Calculated properties

In6YLa5 (001) (space group Immm), 8.2 Å film by DFT-PBEsol → vacuum work function 3.18 eV
Sn2ZnGd (101) (space group P4/nmm), 11.9 Å film by DFT-r2SCAN → vacuum work function 4.46 eV
ScOI (scandium oxyiodide), N_O defect (site 2 of 2) in a sheet, 1 in 8 by DFT-r2SCAN (remark: doubtful) → vacuum work function 6.28 eV
GeSSe (space group Pmm2), sheet, 2 layers by optB88-vdW (remark: doubtful) → vacuum work function 4.48 eV
AgZrMg, (110) film, about 12 Å thick (on the ordered crystal's own axes), with Au for the outermost Ag by DFT-PBEsol → vacuum work function 4.01 eV
Zn2CuTa, (110) film, about 8 Å thick, with Au for the outermost Cu by WC → vacuum work function 4.12 eV
AgBa4Ge (001) (space group C2/c), 9.2 Å film by HISS → vacuum work function 2.26 eV
Ni5GeS2 (space group I4/mmm), sheet, 2 layers by DFT-r2SCAN → vacuum work function 5.29 eV